With r²SCAN, we obtain for Er on Al's site in luzonite Ga3AlAs4 in P-43m (an ordered alloy) an erbium Bader net charge at a total defect charge of 0 of 1.71 e.